* tetragonal Li₂Ag₇Al₃ (I4/mmm): r²SCAN net spin moment 0.00 μB per atom
* orthorhombic SrSn (Cmcm): r²SCAN net spin moment 0.00 μB per atom
* monoclinic NpPt₂Ge₂ (P2₁/c): r²SCAN net spin moment 0.00 μB per atom
* BaAu4Al4 (I4/m): r²SCAN net spin moment 0.00 μB per atom
* Fe6NiSn (R-3m): r²SCAN net spin moment 2.13 μB per atom
* tetragonal ThMn₂Cu₂ (I4/mmm): r²SCAN net spin moment 0.00 μB per atom
* HgPt2I6 (Pc): r2SCAN+rVV10 net spin moment 0.00 μB per atom
* rhombohedral Rb₂Lu₃AsS₄ (R-3m): r²SCAN net spin moment 0.00 μB per atom
* Ba2Ni3Si3P6 (R32): r²SCAN net spin moment 0.00 μB per atom
* monoclinic SbCl₃·H₂O (P2₁/m): r2SCAN+D4 net spin moment 0.00 μB per atom
* cubic FeB (Pm-3m): PBE net spin moment 0.00 μB per atom; vs measured: FeB (FeB type, Pnma): saturation moment per atom = 0.56 μB (bulk magnetic measurements)
* monoclinic K₂PtAt₆ (P2₁/c): r2SCAN+rVV10 net spin moment 0.00 μB per atom